DFT results

Ti₄Te₅S₃ (Cm, No. 8), constrained to the Hf₄Te₅S₃ lattice by TM (remark: doubtful: the average over energy may be far from the value at the Fermi level itself, and can even change the other way) → density of states within about 0.4 eV of the Fermi level 0.453 states/eV per atom
strontium copper oxide (SrCu₂O₃) (Pmmn, No. 59), +1.6% biaxial strain in (010), no Poisson relaxation by DFT-LDA → density of states within about 0.4 eV of the Fermi level 0.306 states/eV per atom, energy relative to the unstrained cell 4.948 meV/atom, mean in-plane stress, positive in tension 3.705 GPa